Rh-site Ge at the [1-10] symmetric tilt Σ3 (112) grain boundary in CsCl-type RhAl (one segregated atom for every 0.87 nm² of boundary) was studied in DFT-PBEsol (remark: not checked against measurements), where its minimum segregation energy over all sites, relative to a substitutional site in bulk RhAl (negative if bound) equals -1.21 eV.